Computed values

Within r²SCAN on HSE06 geometries, the beryllium-beryllium pair (Be_Ga–Be_Ga) in wurtzite gallium nitride (charge -1, spin 1/2, about Cs symmetry, nucleus: Ga with 4 N at 1.93 to 1.96 Å, 1.94 Å from the atom with the most spin, mean of 2 alike) (remark: the isotropic part lacks core polarization; in a test radical the isotropic part was over 25% off the all-electron value) is found to have a gallium-69 contact hyperfine constant of -111 MHz and a b(⁶⁹Ga) (axial hf term, A∥ = a + 2b) of 1.53 MHz.
Ta on Ga's site in beta-Ga2O3 [C2/m] (charge +1, spin 1/2, on the Ga site with 6 O at a mean 2.00 Å, about Cs symmetry, nucleus: Ga with 6 O at 1.91 to 2.08 Å, 3.14 Å from the atom with the most spin, mean of 2 alike) was studied in DD-PBE0 on HSE06 geometries (remark: sensitive to the k-mesh; the isotropic part lacks core polarization), where its gallium-69 contact hyperfine constant equals 305 MHz and its b(⁶⁹Ga) (axial hf term, A∥ = a + 2b) equals 2.87 MHz.
Ga on Al's site next to Hf on Al's site in θ-Al2O3 [C2/m] (charge 0, spin 1/2, on the Al site with 4 O at a mean 1.77 Å and the Al site with 6 O at a mean 1.93 Å, about C1 symmetry, nucleus: Ga with 4 O at 1.86 to 1.87 Å, part of the defect, 2.93 Å from the atom with the most spin) was studied in PBEsol on HSE06 geometries (remark: this charge is never the stable one; the isotropic part lacks core polarization), where its gallium-69 contact hyperfine constant equals 752 MHz and its b(⁶⁹Ga) (axial hf term, A∥ = a + 2b) equals 25.3 MHz.
An iridium atom occupying a gallium lattice site in zincblende gallium arsenide [#216] (charge 0, spin 1, about Cs symmetry, nucleus: Ga with 4 As at 2.45 Å, 4.05 Å from the atom with the most spin, mean of 2 alike) was studied in DD-PBE0 on HSE06 geometries (remark: the ground state is unsure; the isotropic part lacks core polarization), where its gallium-69 contact hyperfine constant equals 48.5 MHz and its b(⁶⁹Ga) (axial hf term, A∥ = a + 2b) equals 3.34 MHz.
Within DD-PBE0 on HSE06 geometries, a phosphorus-on-gallium antisite in zincblende gallium phosphide (charge -1, spin 1/2, about C3v symmetry, nucleus: Ga with 4 P at 2.36 Å, 7.77 Å from the atom with the most spin, mean of 6 alike) (remark: the isotropic part lacks core polarization) is found to have a gallium-69 contact hyperfine constant of 50.2 MHz and a b(⁶⁹Ga) (axial hf term, A∥ = a + 2b) of 1.07 MHz.
Ga on Hf's site next to Y on Zr's site in HfZrO4 [Pc] (polar orthorhombic phase, Hf and Zr in alternate (001) planes, charge -1, spin 1/2, about C1 symmetry, nucleus: Ga with 6 O at 1.98 to 2.06 Å, part of the defect, 2.0 Å from the atom with the most spin) was studied in r²SCAN on HSE06 geometries (remark: this charge is never the stable one; the isotropic part lacks core polarization; in a test radical the isotropic part was over 25% off the all-electron value), where its gallium-69 contact hyperfine constant equals -81.5 MHz and its b(⁶⁹Ga) (axial hf term, A∥ = a + 2b) equals 0.85 MHz.
The cobalt-gallium pair (Co_i–Ga_Si) in diamond cubic silicon (charge 0, spin 1, about C3v symmetry, nucleus: Ga with 4 Si at 2.35 to 2.45 Å and 1 Co at 2.43 Å, part of the defect, 2.43 Å from the atom with the most spin) was studied in HSE06 (remark: the isotropic part lacks core polarization), where its gallium-69 contact hyperfine constant equals 2.33 MHz and its b(⁶⁹Ga) (axial hf term, A∥ = a + 2b) equals -4.58 MHz.